Simulation summary

With r²SCAN, we obtain for the (010) HfTa₂Bi surface (Cmcm, #63) a WF of 3.3 eV.